Relaxed structures from a DFT study of these cases:
- interstitial N in RuAl (Pm-3m)
- interstitial N next to a vacancy of Ru in RuAl (Pm-3m)
- the rearranged defect that began as N on Al's site in RuAl (Pm-3m)

They can include metastable forms and reference structures, such as a clean host or a free molecule. Learned potentials proposed many of the starting structures, and made any amorphous part.

A periodic cell (Al108NRu108), relaxed in r2SCAN:
217
Lattice="8.9509 8.9509 8.9509 -8.9509 8.9509 -8.9509 -8.9509 -8.9509 8.9509" pbc="T T T"
Ru -8.951 5.997 -5.973
Al -10.436 4.484 -4.486
Al -7.466 4.484 -4.486
Al -4.475 4.476 -4.475
Al -7.449 7.462 -4.479
Al -7.416 10.443 -4.47
Ru -14.905 2.986 -2.987
Ru -2.996 2.986 -2.987
Ru -11.928 5.971 -2.988
Ru -8.951 5.972 -2.988
Ru -5.974 5.971 -2.988
Ru -5.955 8.949 -2.981
Ru -2.972 8.948 -2.974
Ru -5.955 11.936 -2.981
Ru -2.972 11.938 -2.974
Al -13.402 4.491 -1.508
Al -10.435 4.481 -1.498
Al -7.466 4.481 -1.498
Al -4.5 4.491 -1.508
Al -1.502 4.472 -1.489
Al -7.466 7.47 -1.501
Al -4.475 7.459 -1.492
Al -1.485 7.45 -1.481
Al -4.468 10.443 -1.488
Al -1.487 10.443 -1.484
Al -1.485 13.435 -1.481
Ru 0 0.007 0.007
Ru -14.869 3.009 -0.025
Ru -11.917 2.991 -0.007
Ru -8.951 2.985 -0.002
Ru -5.984 2.991 -0.007
Ru -3.033 3.009 -0.025
Ru 0 2.977 0.007
Ru 0 5.937 0.006
Ru -8.951 5.974 -0.002
Ru -5.979 5.977 -0.003
Ru -2.996 5.97 -0.002
Ru -2.982 8.949 0.003
Ru 0 8.945 0.004
Ru -5.969 8.954 -0.002
Ru -2.982 11.937 0.003
Ru 0 11.941 0.004
Ru 0 14.948 0.006
Al -16.074 1.492 1.492
Al -13.369 1.492 1.492
Al -10.439 1.492 1.492
Al -7.463 1.492 1.492
Al -4.533 1.492 1.492
Al -1.827 1.492 1.492
N 0 1.492 1.492
Al -13.401 4.488 1.492
Al -10.437 4.482 1.492
Al -7.465 4.482 1.492
Al -4.501 4.488 1.492
Al -1.535 4.481 1.492
Al -1.489 7.448 1.492
Al 1.489 7.448 1.492
Al -7.464 7.467 1.492
Al -4.483 7.462 1.492
Al -4.475 10.443 1.492
Al -1.489 10.443 1.492
Al 1.489 10.443 1.492
Al -1.489 13.437 1.492
Al 1.489 13.437 1.492
Ru -14.905 -2.987 2.986
Ru -2.996 -2.987 2.986
Ru -14.869 -0.025 3.009
Ru -11.917 -0.007 2.991
Ru -8.951 -0.002 2.985
Ru -5.984 -0.007 2.991
Ru -3.033 -0.025 3.009
Ru 0 0.007 2.977
Ru -14.869 3.009 3.009
Ru -11.917 2.991 2.991
Ru -8.951 2.985 2.985
Ru -5.984 2.991 2.991
Ru -3.033 3.009 3.009
Ru 0 2.977 2.977
Ru 0 5.937 2.978
Ru -8.951 5.974 2.986
Ru -5.979 5.977 2.987
Ru -2.996 5.97 2.986
Ru -2.982 8.949 2.98
Ru 0 8.945 2.979
Ru 2.982 8.949 2.98
Ru -5.969 8.954 2.986
Ru -2.982 11.937 2.98
Ru 0 11.941 2.979
Ru 2.982 11.937 2.98
Al -10.436 -4.486 4.484
Al -7.466 -4.486 4.484
Al -4.475 -4.475 4.476
Al -13.402 -1.508 4.491
Al -10.435 -1.498 4.481
Al -7.466 -1.498 4.481
Al -4.5 -1.508 4.491
Al -1.502 -1.489 4.472
Al -13.401 1.492 4.488
Al -10.437 1.492 4.482
Al -7.465 1.492 4.482
Al -4.501 1.492 4.488
Al -1.535 1.492 4.481
Al -13.402 4.491 4.491
Al -10.435 4.481 4.481
Al -7.466 4.481 4.481
Al -4.5 4.491 4.491
Al -1.502 4.472 4.472
Al 1.502 4.472 4.472
Al -7.466 7.47 4.484
Al -4.475 7.459 4.476
Al -1.485 7.45 4.465
Al 1.485 7.45 4.465
Al 4.475 7.459 4.476
Al -4.468 10.443 4.472
Al -1.487 10.443 4.468
Al 1.487 10.443 4.468
Al 4.468 10.443 4.472
Ru 0 0.006 5.937
Ru 0 2.978 5.937
Ru -8.951 -5.973 5.997
Ru -11.928 -2.988 5.971
Ru -8.951 -2.988 5.972
Ru -5.974 -2.988 5.971
Ru -8.951 -0.002 5.974
Ru -5.979 -0.003 5.977
Ru -2.996 -0.002 5.97
Ru -8.951 2.986 5.974
Ru -5.979 2.987 5.977
Ru -2.996 2.986 5.97
Ru -11.928 5.971 5.971
Ru -8.951 5.972 5.972
Ru -5.974 5.971 5.971
Ru -2.977 5.963 5.963
Ru 0 5.962 5.962
Ru 2.977 5.963 5.963
Ru -5.955 8.949 5.964
Ru -2.972 8.948 5.957
Ru 0 8.949 5.961
Ru 2.972 8.948 5.957
Ru 5.955 8.949 5.964
Ru -2.972 11.938 5.957
Ru 0 11.937 5.961
Ru 2.972 11.938 5.957
Al -1.489 1.492 7.448
Al 1.489 1.492 7.448
Al -4.451 7.443 7.443
Al 4.451 7.443 7.443
Al -4.45 10.443 7.446
Al 4.45 10.443 7.446
Al -7.449 -4.479 7.462
Al -7.466 -1.501 7.47
Al -4.475 -1.492 7.459
Al -1.485 -1.481 7.45
Al -7.464 1.492 7.467
Al -4.483 1.492 7.462
Al -7.466 4.484 7.47
Al -4.475 4.476 7.459
Al -1.485 4.465 7.45
Al 1.485 4.465 7.45
Al 4.475 4.476 7.459
Al -7.449 7.462 7.462
Al -1.485 7.453 7.453
Al 1.485 7.453 7.453
Al 7.449 7.462 7.462
Al -7.416 10.443 7.453
Al -1.486 10.443 7.453
Al 1.486 10.443 7.453
Al 7.416 10.443 7.453
Ru -5.955 -2.981 8.949
Ru -2.972 -2.974 8.948
Ru -2.982 0.003 8.949
Ru 0 0.004 8.945
Ru -2.982 2.98 8.949
Ru 0 2.979 8.945
Ru 2.982 2.98 8.949
Ru -5.955 5.964 8.949
Ru -2.972 5.957 8.948
Ru 0 5.961 8.949
Ru 2.972 5.957 8.948
Ru 5.955 5.964 8.949
Ru -5.918 8.926 8.926
Ru -2.966 8.944 8.944
Ru 0 8.949 8.949
Ru 2.966 8.944 8.944
Ru 5.918 8.926 8.926
Ru -5.969 -0.002 8.954
Ru -5.969 2.986 8.954
Al -7.416 -4.47 10.443
Al -4.468 -1.488 10.443
Al -1.487 -1.484 10.443
Al -4.475 1.492 10.443
Al -1.489 1.492 10.443
Al 1.489 1.492 10.443
Al -4.468 4.472 10.443
Al -1.487 4.468 10.443
Al 1.487 4.468 10.443
Al 4.468 4.472 10.443
Al -4.45 7.446 10.443
Al 4.45 7.446 10.443
Al -7.416 7.453 10.443
Al -1.486 7.453 10.443
Al 1.486 7.453 10.443
Al 7.416 7.453 10.443
Ru -5.955 -2.981 11.936
Ru -2.972 -2.974 11.938
Ru -2.982 0.003 11.937
Ru 0 0.004 11.941
Ru -2.982 2.98 11.937
Ru 0 2.979 11.941
Ru 2.982 2.98 11.937
Ru -2.972 5.957 11.938
Ru 0 5.961 11.937
Ru 2.972 5.957 11.938
Al -1.485 -1.481 13.435
Al -1.489 1.492 13.437
Al 1.489 1.492 13.437
Ru 0 0.006 14.948

A periodic cell (Al108NRu107), relaxed in r2SCAN:
216
Lattice="8.9509 8.9509 8.9509 -8.9509 8.9509 -8.9509 -8.9509 -8.9509 8.9509" pbc="T T T"
Ru -6.017 8.951 -5.985
Al -4.477 4.475 -4.473
Al -10.446 7.404 -4.468
Al -7.463 7.45 -4.476
Al -4.49 7.471 -4.489
Al -4.49 10.431 -4.489
Ru -11.938 2.974 -2.975
Ru -8.949 2.971 -2.973
Ru -5.964 2.977 -2.979
Ru -2.99 2.998 -2.987
Ru -11.937 5.952 -2.979
Ru -8.949 5.954 -2.981
Ru -5.972 5.973 -2.987
Ru -5.972 8.951 -2.988
Ru -2.99 14.904 -2.987
Al -13.437 1.491 -1.486
Al -10.446 1.485 -1.481
Al -7.449 1.481 -1.479
Al -4.475 1.501 -1.488
Al -1.496 1.535 -1.489
Al -10.443 4.468 -1.488
Al -7.459 4.475 -1.492
Al -4.489 4.499 -1.503
Al -7.472 7.47 -1.502
Al -4.483 7.466 -1.498
Al -4.483 10.436 -1.498
Al -4.489 13.403 -1.503
Al -1.496 16.366 -1.489
Ru -14.948 0 0.01
Ru -11.946 0 0.006
Ru -8.95 0 0.005
Ru -5.935 0 0.014
Ru -2.961 0 0.04
Ru -11.937 2.982 0.004
Ru -8.95 2.983 0.004
Ru -5.97 2.997 -0.002
Ru -2.994 3.02 -0.028
Ru -8.955 5.968 -0.001
Ru -5.978 5.979 -0.002
Ru -2.991 5.987 -0.006
Ru -5.973 8.951 -0.001
Ru -2.989 8.951 -0.002
Ru -2.991 11.915 -0.006
Ru -2.994 14.881 -0.028
Al -13.441 -1.495 1.498
Al -10.446 -1.488 1.491
Al -7.45 -1.492 1.492
N -1.531 0 1.531
Al -13.441 1.495 1.498
Al -10.446 1.488 1.491
Al -7.45 1.492 1.492
Al -4.483 1.547 1.495
Al 1.489 1.535 1.496
Al -1.467 1.813 1.467
Al -10.444 4.475 1.493
Al -7.463 4.483 1.492
Al -4.484 4.498 1.489
Al -1.496 4.531 1.496
Al -7.47 7.466 1.495
Al -4.483 7.464 1.494
Al -1.491 7.464 1.491
Al -4.483 10.437 1.494
Al -1.491 10.438 1.491
Al -4.484 13.404 1.489
Al -1.496 13.371 1.496
Al -1.467 16.089 1.467
Al 1.489 16.366 1.496
Ru -11.938 -2.984 2.983
Ru -8.951 -2.982 2.981
Ru -11.944 0 2.978
Ru -8.947 0 2.98
Ru -5.93 0 2.972
Ru -2.973 0 2.973
Ru -0.04 0 2.961
Ru -11.938 2.984 2.983
Ru -8.951 2.982 2.981
Ru -5.972 2.999 2.986
Ru -3.002 3.027 3.002
Ru 0.028 3.02 2.994
Ru 2.987 2.998 2.99
Ru -8.955 5.969 2.986
Ru -5.976 5.977 2.987
Ru -2.992 5.986 2.992
Ru 0.006 5.987 2.991
Ru -5.975 8.951 2.987
Ru -2.986 8.951 2.986
Ru 0.002 8.951 2.989
Ru -2.992 11.916 2.992
Ru 0.006 11.915 2.991
Ru -3.002 14.875 3.002
Ru 0.028 14.881 2.994
Ru 2.987 14.904 2.99
Al -10.439 -4.472 4.477
Al -7.465 -4.478 4.48
Al -10.445 -1.486 4.466
Al -7.449 -1.484 4.463
Al -4.475 -1.51 4.475
Al -10.445 1.486 4.466
Al -7.449 1.484 4.463
Al -4.475 1.51 4.475
Al -1.495 1.547 4.483
Al 1.488 1.501 4.475
Al -10.439 4.472 4.477
Al -7.465 4.478 4.48
Al -4.486 4.495 4.486
Al -1.489 4.498 4.484
Al 1.503 4.499 4.489
Al 4.473 4.475 4.477
Al -7.465 7.46 4.486
Al -4.484 7.471 4.484
Al -1.494 7.464 4.483
Al 1.498 7.466 4.483
Al 4.489 7.471 4.49
Al -4.484 10.431 4.484
Al -1.494 10.437 4.483
Al 1.498 10.436 4.483
Al 4.489 10.431 4.49
Al -4.486 13.407 4.486
Al -1.489 13.404 4.484
Al 1.503 13.403 4.489
Ru -2.972 0 5.93
Ru -0.014 0 5.935
Ru -8.949 -5.966 5.98
Ru -11.941 -2.969 5.955
Ru -8.949 -2.968 5.958
Ru -5.961 -2.976 5.961
Ru -11.938 0 5.961
Ru -8.949 0 5.958
Ru -5.962 0 5.962
Ru -11.941 2.969 5.955
Ru -8.949 2.968 5.958
Ru -5.961 2.976 5.961
Ru -2.986 2.999 5.972
Ru 0.002 2.997 5.97
Ru 2.979 2.977 5.964
Ru -8.949 5.966 5.98
Ru -5.966 5.969 5.966
Ru -2.987 5.977 5.976
Ru 0.002 5.979 5.978
Ru 2.987 5.973 5.972
Ru -5.986 8.951 5.986
Ru -2.987 8.951 5.975
Ru 0.001 8.951 5.973
Ru 2.988 8.951 5.972
Ru 5.985 8.951 6.017
Ru -5.966 11.933 5.966
Al -10.452 -4.444 7.437
Al -7.431 -4.442 7.431
Al -4.463 -1.484 7.449
Al -4.463 1.484 7.449
Al 1.479 1.481 7.449
Al -10.452 4.444 7.437
Al -7.431 4.442 7.431
Al -7.458 -7.449 7.458
Al -4.48 -4.478 7.465
Al -10.442 -1.486 7.454
Al -7.454 -1.483 7.454
Al -1.492 -1.492 7.45
Al -10.442 1.486 7.454
Al -7.454 1.483 7.454
Al -1.492 1.492 7.45
Al -4.48 4.478 7.465
Al -1.492 4.483 7.463
Al 1.492 4.475 7.459
Al -7.458 7.449 7.458
Al 4.476 7.45 7.463
Al -4.486 7.46 7.465
Al -1.495 7.466 7.47
Al 1.502 7.47 7.472
Ru -5.98 -5.966 8.949
Ru -8.913 -5.894 8.913
Ru -8.945 -2.963 8.945
Ru -5.958 -2.968 8.949
Ru -8.949 0 8.949
Ru -5.958 0 8.949
Ru -2.98 0 8.947
Ru -8.945 2.963 8.945
Ru -5.958 2.968 8.949
Ru 2.973 2.971 8.949
Ru -8.913 5.894 8.913
Ru -5.98 5.966 8.949
Ru 2.981 5.954 8.949
Ru -2.981 -2.982 8.951
Ru -0.005 0 8.95
Ru -2.981 2.982 8.951
Ru -0.004 2.983 8.95
Ru -2.986 5.969 8.955
Ru 0.001 5.968 8.955
Al -4.477 -4.472 10.439
Al -7.454 -1.486 10.442
Al -4.466 -1.486 10.445
Al -1.491 -1.488 10.446
Al -7.454 1.486 10.442
Al -4.466 1.486 10.445
Al -1.491 1.488 10.446
Al 1.481 1.485 10.446
Al -4.477 4.472 10.439
Al -1.493 4.475 10.444
Al 1.488 4.468 10.443
Al 4.468 7.404 10.446
Al -7.437 -4.444 10.452
Al -7.437 4.444 10.452
Ru -5.955 -2.969 11.941
Ru -2.983 -2.984 11.938
Ru -5.961 0 11.938
Ru -2.978 0 11.944
Ru -0.006 0 11.946
Ru -5.955 2.969 11.941
Ru -2.983 2.984 11.938
Ru -0.004 2.982 11.937
Ru 2.975 2.974 11.938
Ru 2.979 5.952 11.937
Al -1.498 -1.495 13.441
Al -1.498 1.495 13.441
Al 1.486 1.491 13.437
Ru -0.01 0 14.948

A periodic cell (Al107NRu108), relaxed in r2SCAN:
216
Lattice="8.9509 8.9509 8.9509 -8.9509 8.9509 -8.9509 -8.9509 -8.9509 8.9509" pbc="T T T"
Ru -8.875 9 -8.875
N -7.459 9.113 -7.459
Ru -8.875 9 -6.044
Ru -6.044 9 -6.044
Ru -8.978 5.947 -5.94
Ru -5.94 5.947 -5.94
Al -10.459 4.458 -4.459
Al -4.459 4.458 -4.459
Al -7.459 7.44 -4.466
Al -4.476 7.461 -4.476
Al -4.489 10.461 -4.489
Ru -11.943 2.981 -2.975
Ru -8.952 2.976 -2.976
Ru -5.966 2.976 -2.976
Ru -2.975 2.981 -2.975
Ru -8.954 5.962 -2.985
Ru -5.965 5.962 -2.985
Ru -2.978 5.968 -2.978
Ru -5.964 8.953 -3.019
Ru -2.989 8.956 -2.989
Ru -2.992 11.932 -2.992
Al -13.44 1.51 -1.478
Al -10.45 1.488 -1.483
Al -7.459 1.49 -1.482
Al -4.468 1.488 -1.483
Al -1.478 1.51 -1.478
Al -10.442 4.478 -1.492
Al -7.459 4.471 -1.489
Al -4.476 4.478 -1.492
Al -1.477 4.469 -1.477
Al -7.459 7.466 -1.506
Al -4.482 7.465 -1.499
Al -1.496 7.469 -1.496
Al -7.459 10.439 -1.506
Al -4.484 10.439 -1.499
Al -1.496 10.44 -1.496
Al -1.508 13.409 -1.508
Ru -11.97 0.002 -0.003
Ru -8.958 0.001 0.003
Ru -5.96 0.001 0.003
Ru -2.949 0.002 -0.003
Ru -11.937 2.997 -0.002
Ru -8.957 2.984 0.004
Ru -5.961 2.984 0.004
Ru -2.981 2.997 -0.002
Ru 0.037 2.984 0.037
Ru -8.948 5.971 -0.002
Ru -5.97 5.971 -0.002
Ru -2.986 5.974 -0.004
Ru -0.005 5.977 -0.005
Ru -0.001 8.949 -0.001
Ru -8.947 8.952 -0.007
Ru -5.971 8.952 -0.007
Ru -2.989 8.953 -0.001
Ru -2.991 11.927 -0.001
Ru -0.005 11.93 -0.005
Ru -2.983 14.913 -0.003
Ru -0.028 14.898 -0.028
Ru -14.995 0.049 0.076
Al -10.457 -1.485 1.492
Al -7.459 -1.487 1.492
Al -4.461 -1.485 1.492
Al -13.393 1.524 1.492
Al -10.457 1.488 1.492
Al -7.459 1.492 1.492
Al -4.462 1.488 1.492
Al -1.526 1.524 1.492
Al -10.442 4.484 1.492
Al -7.459 4.474 1.492
Al -4.476 4.484 1.492
Al -1.496 4.493 1.492
Al 1.492 4.52 1.492
Al -7.459 7.464 1.492
Al -4.481 7.463 1.492
Al -1.496 7.464 1.492
Al 1.492 7.461 1.492
Al -4.485 10.441 1.492
Al -1.493 10.442 1.492
Al 1.492 10.444 1.492
Al -1.499 13.413 1.492
Al 1.492 13.389 1.492
Al 1.492 16.098 1.492
Al -1.501 16.391 1.492
Ru 0.037 2.984 2.946
Ru 2.946 2.984 2.946
Ru -8.953 -2.98 2.981
Ru -5.965 -2.98 2.981
Ru -11.97 0.002 2.987
Ru -8.958 0.001 2.98
Ru -5.96 0.001 2.98
Ru -2.949 0.002 2.987
Ru -11.937 2.997 2.986
Ru -8.957 2.984 2.979
Ru -5.961 2.984 2.979
Ru -2.981 2.997 2.986
Ru -8.948 5.971 2.986
Ru -5.97 5.971 2.986
Ru -2.986 5.974 2.988
Ru -0.005 5.977 2.989
Ru 2.989 5.977 2.989
Ru -0.001 8.949 2.984
Ru 2.984 8.949 2.984
Ru -8.947 8.952 2.991
Ru -5.971 8.952 2.991
Ru -2.989 8.953 2.984
Ru -2.991 11.927 2.985
Ru -0.005 11.93 2.989
Ru 2.989 11.93 2.989
Ru -2.983 14.913 2.986
Al -10.443 -4.473 4.475
Al -7.459 -4.467 4.475
Al -4.475 -4.473 4.475
Al -10.45 -1.485 4.469
Al -7.459 -1.488 4.47
Al -4.468 -1.485 4.469
Al -1.491 -1.49 4.474
Al -10.45 1.488 4.467
Al -7.459 1.49 4.466
Al -4.468 1.488 4.467
Al -1.478 1.51 4.462
Al 1.492 1.524 4.509
Al -10.442 4.478 4.476
Al -7.459 4.471 4.473
Al -4.476 4.478 4.476
Al -1.477 4.469 4.46
Al 1.492 4.493 4.479
Al 4.46 4.469 4.46
Al -7.459 7.466 4.489
Al -4.482 7.465 4.483
Al -1.496 7.469 4.48
Al 1.492 7.464 4.48
Al 4.48 7.469 4.48
Al -7.459 10.439 4.489
Al -4.484 10.439 4.483
Al -1.496 10.44 4.479
Al 1.492 10.442 4.477
Al 4.479 10.44 4.479
Al 1.492 13.413 4.483
Ru -0.003 0.002 5.932
Ru -8.953 -5.954 5.97
Ru -5.965 -5.954 5.97
Ru -8.955 -2.977 5.965
Ru -5.963 -2.977 5.965
Ru -2.989 -2.983 5.973
Ru -8.952 0.002 5.962
Ru -5.967 0.002 5.962
Ru -2.978 0.005 5.962
Ru -8.952 2.976 5.96
Ru -5.966 2.976 5.96
Ru -2.975 2.981 5.959
Ru -0.002 2.997 5.965
Ru 2.986 2.997 5.965
Ru -8.954 5.962 5.968
Ru -5.965 5.962 5.968
Ru -2.978 5.968 5.962
Ru -0.004 5.974 5.969
Ru 2.988 5.974 5.969
Ru 5.962 5.968 5.962
Ru -5.964 8.953 6.002
Ru -2.989 8.956 5.973
Ru -0.001 8.953 5.972
Ru 2.984 8.953 5.972
Ru 5.973 8.956 5.973
Al -7.459 -7.427 7.425
Al -4.459 4.458 7.443
Al -7.459 7.44 7.45
Al -7.459 -4.458 7.455
Al -4.491 -4.482 7.474
Al -7.459 -1.487 7.454
Al -4.471 -1.482 7.455
Al -1.486 -1.485 7.452
Al -7.459 1.491 7.458
Al -4.472 1.489 7.455
Al -1.483 1.488 7.452
Al -7.459 4.463 7.452
Al -1.492 4.478 7.46
Al 1.492 4.484 7.46
Al 4.476 4.478 7.46
Al -4.476 7.461 7.46
Al -1.499 7.465 7.465
Al 1.492 7.463 7.465
Al 4.483 7.465 7.465
Al 7.46 7.461 7.46
Ru -5.962 -2.974 8.946
Ru -2.982 -2.977 8.947
Ru -5.962 2.98 8.946
Ru -2.976 2.976 8.949
Ru 0.004 2.984 8.945
Ru 2.979 2.984 8.945
Ru -5.94 5.947 8.923
Ru -2.985 5.962 8.948
Ru -6.005 -5.966 8.988
Ru -5.966 -0.002 8.95
Ru -2.979 0.002 8.95
Ru -0.002 5.971 8.954
Ru 2.986 5.971 8.954
Al -4.472 -4.458 10.443
Al -4.471 -1.487 10.443
Al -1.486 -1.488 10.443
Al -4.474 1.491 10.443
Al -1.482 1.49 10.443
Al 1.492 1.492 10.443
Al -4.468 4.463 10.443
Al -1.489 4.471 10.443
Al 1.492 4.474 10.443
Al 4.473 4.471 10.443
Al -4.466 7.44 10.443
Ru -2.982 -2.977 11.939
Ru -2.979 0.002 11.935
Ru -2.976 2.976 11.936
Ru 0.004 2.984 11.941
Ru 2.979 2.984 11.941
Ru -2.985 5.962 11.937
Al -1.486 -1.485 13.434
Al -1.483 1.488 13.434
Ru -0.003 0.002 14.953

A periodic cell (Al107NRu108), relaxed in r2SCAN:
216
Lattice="8.9509 8.9509 8.9509 -8.9509 8.9509 -8.9509 -8.9509 -8.9509 8.9509" pbc="T T T"
Ru -8.954 6.001 -5.975
Al -4.485 4.489 -4.486
Al -7.459 7.466 -4.479
Al -7.45 10.441 -4.451
Ru -11.921 5.974 -2.992
Ru -8.946 5.97 -2.988
Ru -5.975 5.975 -2.991
Ru -5.951 8.951 -3.002
Ru -5.949 11.936 -3.003
Ru -14.903 2.968 -2.927
Al -13.371 4.512 -1.521
Al -10.43 4.48 -1.494
Al -7.461 4.482 -1.499
Al -4.504 4.496 -1.514
Al -1.503 4.475 -1.495
Al -7.457 7.475 -1.504
Al -4.477 7.463 -1.496
Al -1.481 7.451 -1.481
Al -7.458 10.442 -1.508
Al -4.471 10.44 -1.495
Al -1.478 10.442 -1.479
Al -4.477 13.423 -1.496
Al -1.478 13.437 -1.474
Ru -0.04 0.01 0.01
Ru -0.016 2.943 0.009
Ru -14.856 2.995 0.005
Ru -11.926 2.979 -0.013
Ru -8.946 2.988 -0.003
Ru -5.982 2.993 -0.009
Ru -3.035 3.015 -0.036
Ru -0.005 5.938 -0.002
Ru -11.911 5.984 -0.002
Ru -8.943 5.976 -0.002
Ru -5.977 5.977 -0.001
Ru -2.998 5.973 -0.003
Ru 0.003 8.943 0.006
Ru -5.965 8.954 -0.002
Ru -2.98 8.95 0.005
Ru -5.966 11.93 -0.007
Ru -2.981 11.933 0.004
Ru 0.004 11.942 0.008
N -0.031 1.449 1.449
Ru -16.067 1.451 1.451
Al -13.324 1.485 1.485
Al -10.43 1.5 1.5
Al -7.463 1.492 1.492
Al -4.546 1.493 1.493
Al -1.899 1.487 1.487
Al -13.369 4.506 1.496
Al -10.434 4.477 1.488
Al -7.461 4.482 1.493
Al -4.497 4.488 1.495
Al -1.533 4.484 1.487
Al -1.488 7.448 1.493
Al -7.459 7.473 1.494
Al -4.482 7.466 1.496
Al -7.456 10.443 1.492
Al -4.477 10.442 1.495
Al -1.486 10.442 1.494
Al -1.487 13.44 1.488
Al 1.486 13.446 1.498
Ru -0.016 0.009 2.943
Ru 0.026 2.908 2.908
Ru -14.903 -2.927 2.968
Ru -14.856 0.005 2.995
Ru -11.926 -0.013 2.979
Ru -8.946 -0.003 2.988
Ru -5.982 -0.009 2.993
Ru -3.035 -0.036 3.015
Ru -14.835 3 3
Ru -11.916 2.997 2.997
Ru -8.947 2.99 2.99
Ru -5.978 2.993 2.993
Ru -3.018 3.017 3.017
Ru -0.003 5.933 2.98
Ru -11.909 5.985 2.988
Ru -8.947 5.974 2.986
Ru -5.976 5.978 2.986
Ru -2.992 5.969 2.988
Ru 0.002 8.941 2.978
Ru -5.968 8.957 2.991
Ru -2.982 8.951 2.981
Ru -5.968 11.928 2.994
Ru -2.98 11.936 2.982
Ru 0.001 11.942 2.979
Al 1.495 13.449 4.45
Al -4.485 -4.486 4.489
Al -13.371 -1.521 4.512
Al -10.43 -1.494 4.48
Al -7.461 -1.499 4.482
Al -4.504 -1.514 4.496
Al -1.503 -1.495 4.475
Al -13.369 1.496 4.506
Al -10.434 1.488 4.477
Al -7.461 1.493 4.482
Al -4.497 1.495 4.488
Al -1.533 1.487 4.484
Al -13.376 4.507 4.507
Al -10.429 4.482 4.482
Al -7.457 4.486 4.486
Al -4.503 4.497 4.497
Al -1.486 4.467 4.467
Al 1.502 4.464 4.464
Al 1.489 7.444 4.457
Al -7.469 7.467 4.486
Al -4.469 7.455 4.477
Al -1.486 7.455 4.468
Al -1.485 10.437 4.47
Al 1.489 10.443 4.46
Al 4.466 10.444 4.466
Al -4.465 10.452 4.482
Al -1.479 13.437 4.462
Ru -0.005 -0.002 5.938
Ru -0.003 2.98 5.933
Ru -8.954 -5.975 6.001
Ru -11.921 -2.992 5.974
Ru -8.946 -2.988 5.97
Ru -5.975 -2.991 5.975
Ru -11.911 -0.002 5.984
Ru -8.943 -0.002 5.976
Ru -5.977 -0.001 5.977
Ru -2.998 -0.003 5.973
Ru -11.909 2.988 5.985
Ru -8.947 2.986 5.974
Ru -5.976 2.986 5.978
Ru -2.992 2.988 5.969
Ru -11.924 5.972 5.972
Ru -8.948 5.971 5.971
Ru -5.971 5.989 5.989
Ru -2.973 5.961 5.961
Ru 0.005 5.957 5.957
Ru 2.974 5.961 5.961
Ru -5.953 8.95 5.971
Ru -2.98 8.945 5.972
Ru 0.007 8.948 5.958
Ru 2.969 8.947 5.952
Ru 5.946 8.947 5.957
Ru -8.944 8.951 6.012
Ru -2.961 11.94 5.954
Ru 0.008 11.941 5.953
Ru 2.97 11.939 5.951
Ru 5.946 11.941 5.954
Al -1.488 1.493 7.448
Al 1.489 4.457 7.444
Al -1.474 7.443 7.443
Al 4.444 7.439 7.439
Al 7.435 7.446 7.446
Al -4.433 10.436 7.446
Al 4.446 10.442 7.442
Al 7.393 10.446 7.43
Al -1.476 10.451 7.442
Al -7.459 -4.479 7.466
Al -7.457 -1.504 7.475
Al -4.477 -1.496 7.463
Al -1.481 -1.481 7.451
Al -7.459 1.494 7.473
Al -4.482 1.496 7.466
Al -7.469 4.486 7.467
Al -4.469 4.477 7.455
Al -1.486 4.468 7.455
Al -7.443 7.471 7.471
Al -4.459 7.455 7.455
Al 1.484 7.454 7.454
Al -7.434 10.414 7.468
Al 1.487 10.443 7.453
Ru 0.003 0.006 8.943
Ru 0.002 2.978 8.941
Ru -5.953 5.971 8.95
Ru -2.98 5.972 8.945
Ru 0.007 5.958 8.948
Ru 2.969 5.952 8.947
Ru 5.946 5.957 8.947
Ru -2.948 8.937 8.937
Ru 0.002 8.95 8.95
Ru 2.962 8.942 8.942
Ru 5.906 8.915 8.915
Ru -5.951 -3.002 8.951
Ru -5.965 -0.002 8.954
Ru -2.98 0.005 8.95
Ru -5.968 2.991 8.957
Ru -2.982 2.981 8.951
Ru -8.944 6.012 8.951
Al -7.45 -4.451 10.441
Al -7.458 -1.508 10.442
Al -4.471 -1.495 10.44
Al -1.478 -1.479 10.442
Al -7.456 1.492 10.443
Al -4.477 1.495 10.442
Al -1.486 1.494 10.442
Al -1.485 4.47 10.437
Al 1.489 4.46 10.443
Al 4.466 4.466 10.444
Al -4.433 7.446 10.436
Al 4.446 7.442 10.442
Al 7.393 7.43 10.446
Al -7.434 7.468 10.414
Al 1.487 7.453 10.443
Al -4.465 4.482 10.452
Al -1.476 7.442 10.451
Ru -5.949 -3.003 11.936
Ru -5.966 -0.007 11.93
Ru -2.981 0.004 11.933
Ru 0.004 0.008 11.942
Ru -5.968 2.994 11.928
Ru -2.98 2.982 11.936
Ru 0.001 2.979 11.942
Ru -2.961 5.954 11.94
Ru 0.008 5.953 11.941
Ru 2.97 5.951 11.939
Ru 5.946 5.954 11.941
Al -4.477 -1.496 13.423
Al -1.478 -1.474 13.437
Al -1.487 1.488 13.44
Al 1.486 1.498 13.446
Al 1.495 4.45 13.449
Al -1.479 4.462 13.437
